Computed values

| crystal | space group | system | functional | remark | mean electron mass [m_e] |
|---|---|---|---|---|---|
| AsBaO6Sb | P312, No. 149 | - | GGA-PBEsol | - | 0.44 |
| AgBC4PN3 | R3m | - | r²SCAN | - | 3.14 |
| Cu2S2SiTe2Zn | C2, No. 5 | - | vdW-DF-cx | - | 0.13 |
| ordered SrS0.25Se0.75 | P4/mmm, No. 123 | - | GGA-PBEsol | doubtful | 0.38 |
| CaAuH3 | R3m | - | r2SCAN+rVV10 | - | 0.31 |
| Cl4GaO4Tl3 | Fmm2, No. 42 | - | SCAN+rVV10 | - | 0.27 |
| Na5LiO6 | Cm | - | r²SCAN | - | 1.05 |
| Al2Cs2P2S | C2/m, No. 12 | - | GGA-PBEsol | - | 0.40 |
| half-Heusler TiCoSb | F-43m | +1.5% biaxial strain in the (001) plane | DFT-LDA | doubtful | 2.25 |
| CaIn2OS3 | Cm, No. 8 | - | HSE | - | 0.28 |
| La2SSeTe | P2/m, No. 10 | - | rVV10 | - | 0.57 |
| K2GeSeTe | P21/m | - | r2SCAN+rVV10 | - | 0.32 |
| MgBeHg2Te4 | I-42m | - | EV93 | - | 0.11 |
| CuF6Nb | Fm-3m, No. 225 | - | DFT-LDA | - | 2.99 |
| ordered AlP0.25As0.5Sb0.25 | R3m, No. 160 | - | DFT-LDA | - | 0.32 |
| CdMg2Se4Te2Zn3 | Cm, No. 8 | - | HISS | - | 0.15 |
| ordered Sb2S0.5Se0.5Te2 | Pm, No. 6 | - | DFT-LDA | doubtful: the gap is so narrow that the bands may be inverted | 0.10 |
| AgAs2AuO4 | Pm, No. 6 | - | EV93 | - | 0.60 |
| BaF2MgS | P4mm, No. 99 | - | GGA-PBEsol | - | 0.46 |
| LiO2Y | P6_3/mmc, No. 194 | - | MS-PBEl | - | 0.52 |
| ZrSn2S6 | C2/m | - | HSE06+D3(BJ) | - | 0.65 |
| SnZnSeTe | P63mc | - | vdW-DF | - | 0.11 |
| CsRbV2N4 | F-43m | - | N12-SX | - | 0.30 |
| BaCdCl6Sr | Imm2, No. 44 | - | r²SCAN | - | 0.77 |
| BaPb3S4 | Cmmm, No. 65 | - | GLLB-SC | doubtful | 0.23 |
| Bi2SbScSe2Te4 | Pm, No. 6 | - | mBJ | - | 0.32 |
| BrC3N | P2_1/m, No. 11 | - | rVV10 | doubtful: it relaxed to a cell whose proportions differ from the given one's by over 8% | 0.96 |
| Cl6SnSr | Fm-3m, No. 225 | - | GGA-PBEsol | - | 0.45 |
| AgCl6CsFrGa | F-43m, No. 216 | - | r²SCAN | - | 0.29 |
| BeCd4Se6Zn | Cm, No. 8 | - | r²SCAN | - | 0.13 |
| Mg2Pb4TeSSe4 | C2/m | - | HISS | - | 0.21 |
| ordered Si0.5Ge1.5C3 | Cm, No. 8 | - | vdW-DF3-opt2 | - | 0.48 |